First-principles data

We ran HSE06 with spin–orbit coupling on conduction-band electrons in hafnium iridium boride Hf$_3$Ir$_5$B$_2$ (space group #127) and found that its Seebeck coefficient at 900 K and a carrier concentration of 1e+18 cm⁻³ is -3 μV K⁻¹, its Seebeck coefficient at 900 K and a carrier concentration of 1e+19 cm⁻³ is -3 μV K⁻¹, its Seebeck coefficient at 900 K and a carrier concentration of 1e+20 cm⁻³ is -3 μV K⁻¹ and its Seebeck coefficient at 900 K and a carrier concentration of 1e+21 cm⁻³ is -1 μV K⁻¹.

When p-type transport in La$_4$N$_4$OSr (space group #87) is calculated with HSE06 with spin–orbit coupling, the Seebeck coefficient at 900 K and a carrier concentration of 1e+18 cm⁻³ is 752 μV K⁻¹, the Seebeck coefficient at 900 K and a carrier concentration of 1e+19 cm⁻³ is 574 μV K⁻¹, the Seebeck coefficient at 900 K and a carrier concentration of 1e+20 cm⁻³ is 377 μV K⁻¹ and the Seebeck coefficient at 900 K and a carrier concentration of 1e+21 cm⁻³ is 191 μV K⁻¹.

We ran HSE06 with spin–orbit coupling on electrons in La(SeO3)F (space group P21/m) and found that its Seebeck coefficient at 900 K and a carrier concentration of 1e+18 cm⁻³ is -787 μV K⁻¹, its Seebeck coefficient at 900 K and a carrier concentration of 1e+19 cm⁻³ is -589 μV K⁻¹, its Seebeck coefficient at 900 K and a carrier concentration of 1e+20 cm⁻³ is -391 μV K⁻¹ and its Seebeck coefficient at 900 K and a carrier concentration of 1e+21 cm⁻³ is -196 μV K⁻¹.

When conduction-band electrons in Pr-Pt compound PrPt$_2$ (space group #227) is calculated with DFT-HSE06, the Seebeck coefficient at 900 K and a carrier concentration of 1e+18 cm⁻³ is 24 μV K⁻¹, the Seebeck coefficient at 900 K and a carrier concentration of 1e+19 cm⁻³ is 24 μV K⁻¹, the Seebeck coefficient at 900 K and a carrier concentration of 1e+20 cm⁻³ is 23 μV K⁻¹ and the Seebeck coefficient at 900 K and a carrier concentration of 1e+21 cm⁻³ is 17 μV K⁻¹.